Simulation summary

| compound | symmetry | system | method | remark | result |
|---|---|---|---|---|---|
| Cu2MnTi3Se8 | R-3m | - | r2SCAN | - | net magnetic moment 0.35 μB per atom |
| NaPt2Cu3 | P6/mmm | (10-10) surface | r2SCAN | on the NaCu side of (10−10), O next to Cu and Na, H to Cu and Pt | energy of H2O's fragments side by side in r2SCAN -1.34 eV |
| ThOs2Si | Cmcm, No. 63 | - | r2SCAN+rVV10 | - | volume 18.9 Å³ per atom |
| Pd2Cd5 | Ibam | - | r2SCAN | - | formation energy -0.27 eV per atom |